First-principles data

When Cd substituting for Ga in Ta5GaSi2 (space group Fmmm) (1 in 4) is calculated with r²SCAN, the cell length a is 9.341 Å, the unit-cell parameter b is 9.341 Å, the c-axis length is 11.91 Å, the ⟨d⟩ from the doped site to its 10 NNs is 2.840 Å and the relative change in mean atomic volume is 1.013 %.